DFT results

Crystal & Space group & Case & Method & Remark & Result \\
\hline
amorphous In-Ga-Zn-O (In:Ga:Zn = 5:1:3) & - & O atom (bonded to 1 In, 1 Ga and 2 Zn; 2.97 Å from the defect) at interstitial H (charge +1; as a hydroxyl; nearest metals Zn at 2.3 Å, Zn at 2.6 Å, In at 2.6 Å, In at 2.6 Å and Ga at 2.8 Å) & r2SCAN & not checked against measurements; a learned potential made the glass; without the cell's charged background, about 0.2 eV higher per unit of positive charge; with the core hole its sign may differ & ΔE_B(O 1s, initial state) with respect to the pristine-film O average -0.22 eV; change in the atom's initial-state O 1s binding energy on introducing the defect 0.09 eV \\
Si₃N₄/Si(001) & - & Si atom (bonded to 1 H at 1.49 Å and 3 Si at 2.32 to 2.33 Å; bonded to the added H; 5.4 Å into the Si from the interface) at a Si vacancy with added 2 H (charge +1; spin moment 1 μB; 3.8 Å into the Si from the interface) in a stack & PBEsol ΔSCF on HSE06 geometries & atoms' shifts narrowly missed their lab check; one small model of the interface; the frozen core made Si's shifts 12% too large in test molecules & initial-state component of the Si 2p CLS vs. the same atom in the defect-free cell -0.13 eV; final-state (screening) contribution to the Si 2p binding energy shift relative to the same atom in the defect-free structure 0.15 eV \\
melt-quenched amorphous InGaZnO₄ (quench rate 3 K/ps) & - & O atom (neighbours Ga at 1.85 Å (which has 4 O), Zn at 2.03 Å (4 O), Zn at 2.07 Å (4 O), Zn at 2.09 Å (4 O)), defect-free, melt-quenched sample 4, broadened by 1 eV, energy scale aligned to the experimental peak of ZnO & r²SCAN with half a core hole & not checked against measurements; a learned potential made the glass & O K-edge XAS peak cross-section (1st of 2 peaks) 1.33 Mb; O K-edge XANES peak height (absolute cross section, 2nd of 2 peaks) 1.15 Mb \\
beta-Ga2O3 & C2/m & As on Ga's site, charge +2, on the Ga site with 4 O at 1.84 to 1.87 Å, atom: Ga with 4 O at 1.82 to 1.93 Å, 3.1 Å from the defect & r2SCAN & - & net Bader charge on Ga in the ground state 1.92 e; Ga Bader charge variation ΔQ with respect to the perfect lattice 0.01 e \\